When NH on Cu(111) (0.9 nm² surface supercell) is calculated with rev-vdW-DF2 (remark: the surface itself rearranges), the average formation energy per adsorbate with respect to NH₃ and H₂ gases, 6.7 adsorbates/nm² is 0.87 eV and the average formation energy per adsorbate with respect to NH₃ and H₂ gases, 8.9 adsorbates/nm² is 1.07 eV.
We ran r²SCAN+rVV10//rev-vdW-DF2 on an adlayer of atomic Cl on Ru(0001) (1.02 nm² cell) and found that its E_form per adsorbate (mean, 1.0 nm⁻², Cl₂(g) reference) is -2.89 eV, its E_form per adsorbate (mean, 2.9 nm⁻², Cl₂(g) reference) is -2.90 eV, its E_form per adsorbate (mean, 3.9 nm⁻², Cl₂(g) reference) is -2.91 eV, its E_form per adsorbate (mean, 5.9 nm⁻², Cl₂(g) reference) is -2.80 eV, its E_form per adsorbate (mean, 6.9 nm⁻², Cl₂(g) reference) is -2.71 eV and its E_form per adsorbate (mean, 7.9 nm⁻², Cl₂(g) reference) is -2.58 eV.
We ran r²SCAN+rVV10//rev-vdW-DF2 on an adlayer of NiCp on Ni/Si-terminated NiSi(111) (1.54 nm² cell) (remark: not checked against measurements; at best metastable in rev-vdW-DF2; a forced packing, past saturation; lies above a mixture of thinner and denser layers in rev-vdW-DF2) and found that its average formation energy per adsorbate at a coverage of 4.5 nm⁻², relative to bulk Ni and gas-phase CH₄ and H₂ is 5.77 eV.
When an adlayer of atomic O on Ir(211) (1.09 nm² cell) is calculated with r²SCAN+rVV10//rev-vdW-DF2, the E_form per adsorbate (mean, 14.6 nm⁻², O₂(g) reference) is -1.58 eV and the E_form per adsorbate (mean, 16.4 nm⁻², O₂(g) reference) is -1.49 eV.